DFT results

Within DFT (PBE), ZnCuBaAs$_{2}$ (space group I$\bar{4}$m2) is found to have a bulk elastic modulus of 52 GPa. Within PET-MAD-S 1.6 (machine-learned potential), ZrHf5C5N (space group Cm) is found to have a bulk elastic modulus of 220 GPa. GaIn$_{5}$As$_{6}$ (space group Cm) was studied in PET-OMat-S (machine-learned potential), where its bulk elastic modulus equals 50 GPa. In experiments on Ge (Fd-3m), the bulk modulus is 75.2 GPa (diamond, 300 K). alpha-Ge was studied in DFT (PBEsol), where its bulk elastic modulus equals 68 GPa. SnTaS$_{4}$ (space group P2/m) was studied in PBE+D3(BJ), where its bulk elastic modulus equals 38 GPa. Within DFT (PBE), NiPt$_{3}$S$_{4}$ (space group Pmmm) is found to have a bulk elastic modulus of 121 GPa. Within PET-MAD-S 1.6 (machine-learned potential), SnGeSi$_{10}$ (space group Pm) is found to have a bulk elastic modulus of 81 GPa. Within GFN1-xTB (tight binding), Ga$_{2}$InAs$_{3}$ (space group I$\bar{4}$m2) is found to have a bulk elastic modulus of 61 GPa. ZrTiCS (space group R3m) was studied in PET-MAD-S 1.6 (machine-learned potential), where its bulk elastic modulus equals 161 GPa. Within DFT (PBE), RbAlO2 (space group Pna21) is found to have a bulk elastic modulus of 62 GPa. Al$_{4}$P$_{2}$NAs (space group Pm) was studied in PET-OMat-S (machine-learned potential), where its bulk elastic modulus equals 86 GPa. Within rigid-ion Morse (force field), ZnSc$_{2}$O$_{4}$ (space group Fd$\bar{3}$m) is found to have a bulk elastic modulus of 168 GPa. When InSb (F-43m) is measured, the bulk modulus is 47.4 GPa (zincblende). zincblende InSb was studied in DFT (PBEsol), where its bulk elastic modulus equals 43 GPa. Zn$_{3}$SeTe$_{2}$ (space group P3m1) was studied in Stillinger-Weber (force field), where its bulk elastic modulus equals 69 GPa. As measured, Au (Fm-3m) has a bulk modulus of 172 GPa (298 K, adiabatic, polycrystalline average). Within r2SCAN meta-GGA, face-centered cubic Au is found to have a bulk elastic modulus of 153 GPa. In$_{4}$PN$_{3}$ (space group P$\bar{4}$3m) was studied in DFT (PBE), where its bulk elastic modulus equals 98 GPa.